CdMgHgZnS4 [C2] by MS0 (remark: doubtful: it includes the strain energy of another functional's geometry) => excess enthalpy over a mechanical mixture of C2 CdHg2ZnS4 and C2 CdMg2ZnS4 2.855 meV/atom